First-principles data

Co8O16TeAs2 in P2_1/c, monoclinic; r2SCAN+U; band gap pressure coefficient -7.4 meV/GPa; calculated slope of E_g versus the natural logarithm of volume 1.04 eV; calculated logarithmic volume derivative of the minimum direct bandgap 1.07 eV; d ln M/d ln V 0.07; K 140 GPa